With optB88-vdW//rev-vdW-DF2, we obtain for NH3 adsorbed on Rh(211) precovered with 1.7 (MeCp) per nm² (1.78 nm² cell) (remark: the same calculation in rev-vdW-DF2 missed its lab check on clean surfaces; the layer has a lower arrangement that the search missed; the clean surface's cell may differ in width) a ΔE<sub>ads</sub> relative to the clean surface (positive = weaker adsorption) of 0.22 eV.
Calculations on AlH3(N(CH3)3) adsorbed on Mo(110) precovered with 2.3 (Cp) per nm² (1.75 nm² cell) with RPBE//rev-vdW-DF2 (remark: the same calculation in rev-vdW-DF2 missed its lab check on clean surfaces; it may split as it lands; an adsorbed state may be short-lived; the clean surface's cell may differ in width) yield a ΔE<sub>ads</sub> relative to the clean surface (positive = weaker adsorption) of 0.82 eV.